Boltzmann transport with scattering in proportion to the density of states (r²SCAN's bands fitted to HSE06's, with spin-orbit coupling) gives pyrite-type NiAs2 [Pa-3] (temperature: 600, bands: hse06) a thermopower of the undoped material at 600 K with DOS-proportional scattering of 23 μV/K.

Boltzmann transport with scattering in proportion to the density of states (r²SCAN's bands fitted to HSE06's, with spin-orbit coupling) gives TaAs [P-6m2] a thermopower of the undoped material at 600 K with DOS-proportional scattering of 67 μV/K, a Seebeck coefficient α with DOS-proportional scattering at an n-type carrier density of 10²⁰ cm⁻³ and 600 K of 71 μV/K and a thermoelectric power for 10²⁰ holes/cm³ at 600 K in the DOS scattering model of 60 μV/K.

scattering in proportion to the density of states in r²SCAN with spin-orbit coupling predicts that pyrite-type ruthenium ditelluride (temperature: 600) has a thermopower of the undoped material at 600 K with DOS-proportional scattering of -177 μV/K.

Boltzmann transport with scattering in proportion to the density of states (r²SCAN's bands fitted to HSE06's, with spin-orbit coupling) gives monoclinic ordered RuGe0.5Si0.5 [P2_1] (temperature: 600, bands: hse06) a thermopower of the undoped material at 600 K with DOS-proportional scattering of 329 μV/K.

Boltzmann transport with scattering in proportion to the density of states (r²SCAN's bands fitted to HSE06's, with spin-orbit coupling) predicts that orthorhombic WTe2 (tungsten(IV) telluride) [Pnma] has a thermopower of the undoped material at 600 K with DOS-proportional scattering of -61 μV/K, a Seebeck coefficient α with DOS-proportional scattering at an n-type carrier density of 10²⁰ cm⁻³ and 600 K of -66 μV/K and a thermoelectric power for 10²⁰ holes/cm³ at 600 K in the DOS scattering model of -34 μV/K.